## ordered Ba0.5Sr0.5Ta2O6 (P2/m)
r2SCAN meta-GGA results
remark: doubtful: the cell and its end members may not have kept one structure
energy of mixing from BaTa2O6 and SrTa2O6 in the Pbam structure: 3.925 meV/atom